Computed values

Crystal; System; Method; Remark; Removal energy at the easiest site found, with any ligands taken from the surface [eV]
initially clean Nb(110) after adsorption of 4.3 N atoms per nm²; removal of one surface atom as Nb(g), 0.92 nm² supercell; RPBE//r²SCAN+rVV10; "not checked against measurements; an upper bound"; 7.35
diamond(100)-(2×1), with one H on each dimer atom, after replacing 7.9 H per nm² by Br; removal of one surface atom as CBr4(g), 1.01 nm² supercell; HSE06//r²SCAN+rVV10; "not checked against measurements; an upper bound"; 8.19